Computed values

* C10H8ClN in Pca21: r2SCAN+rVV10 calculated minimum vertical gap between the valence and conduction bands 3.13 eV
* BaAcNpO6 in P-31c: HSE06 calculated minimum vertical gap between the valence and conduction bands 3.10 eV, calculated SOC-corrected band gap 2.75 eV, calculated min. direct gap (incl. SOC) 2.77 eV
* HfHTeBr in R3m: HSE06 calculated minimum vertical gap between the valence and conduction bands 2.52 eV, calculated SOC-corrected band gap 1.87 eV, calculated min. direct gap (incl. SOC) 2.34 eV
* Ba2CuScO4 in P4/mmm: HSE06 calculated minimum vertical gap between the valence and conduction bands 3.53 eV, calculated SOC-corrected band gap 3.40 eV